Ru grain boundary on (101̄1) with interstitial hole 1 occupied by C
functional: r2SCAN (relaxing)
segregation energy per defect: -0.595 eV
boundary energy: -0.132 J/m²
excess volume: 0.463 Å

(110) twist boundary (Σ = 3) of copper with S occupying the spacious Cu site
functional: PET-MAD (a learned potential, grain ang: 16, relaxed ang: 11)
segregation energy per defect: -0.396 eV
boundary energy: 0.53 J/m²
excess volume: 0.830 Å

(10-11) grain boundary in Ru with O in hole 2 and O for its roomy atom and O for its tight atom, in a 4-fold cell
functional: PET-MAD (a learned potential)
segregation energy per defect: -0.632 eV
boundary energy: -0.177 J/m²
excess volume: 0.635 Å

Rh Σ11(113) GB + S (interstitial, site 1)
functional: PET-MAD (a learned potential)
segregation energy per defect: -0.757 eV
boundary energy: -0.582 J/m²
excess volume: 1.08 Å